Simulation summary

According to r2SCAN, monoclinic gallia (-1.5% biaxial strain in the (010) plane) has a largest O–ligand distance in the first coordination shell of 2.072 angstrom and a relative change in the (010) interplanar spacing of 0.943 %. At the r2SCAN level, tantalum(V) oxide (space group Pmmn) (+4.5% biaxial strain in the (001) plane) shows a largest O–ligand distance in the first coordination shell of 2.312 angstrom and a relative change in the (001) interplanar spacing of -0.945 %.